First-principles data

[LDA] copper chromium diselenide (11-20) (space group No. 160), d_slab = 3.6 Å: average DOS within approximately ±0.2 eV of the Fermi level = 0.438 states/eV per atom, maximum site-projected spin moment = 2.826 μB
[HSE06] GeS2 (space group P3221): calculated lowest direct bandgap = 2.816 eV
[r2SCAN] titanium monosilicide (space group No. 65), Zr(Ti), sublattice concentration 1/16: average DOS within approximately ±0.4 eV of the Fermi level = 0.550 states/eV per atom
[LAK] GeSi2Sn (space group No. 160), Mg(Sn), sublattice concentration 1/7 (remark: doubtful): substitution energy E_sub = 1.55 eV
[r2SCAN] BaZnF4 (space group Cmc21), (010) surface, 7.3 Å film: surface energy σ = 0.33 J/m²
[PBEsol] mercuric telluride (100) (space group No. 119), d_slab = 11.8 Å: average DOS within approximately ±0.2 eV of the Fermi level = 0.321 states/eV per atom
[r2SCAN+rVV10] MoNbSe4 (space group No. 8), nanosheet, 1 ML (remark: doubtful: it includes the strain energy of another functional's geometry): ΔHf = -0.77 eV/atom
[PBEsol] AsNbP5Ta3V2 (space group No. 8): mean Nb–neighbor distance (6 nearest neighbors) = 2.522 angstrom, mean V–neighbor distance (6 nearest neighbors) = 2.438 angstrom
[PET-OMat-S+D3(BJ) (machine-learned potential)] In2GaAsSb2 (space group Pm), neutral Ga-on-As antisite (next to 4 In), 24-atom cell, from the pure elements: formation energy = 1.48 eV
[r2SCAN+rVV10] TaMoSe4, sheet: vacuum work function = 5.62 eV
[r2SCAN+rVV10] Ba4CdHgSn2 (space group No. 166) (remark: doubtful): elastic stiffness constant C44 = 11.98 GPa, νH = 0.291, polycrystalline longitudinal elastic wave velocity vl = 2.753 km s⁻¹, transverse elastic wave velocity in the polycrystal = 1.494 km s⁻¹, Debye temperature from elastic constants = 149.1 K
[PBE+D3(BJ)] antimony selenobromide (space group No. 62), neutral Se(Br), 24-atom supercell: mean outward displacement of first-shell atoms from the defect site = -0.157 angstrom, maximum host-atom displacement Δr_max = 0.159 angstrom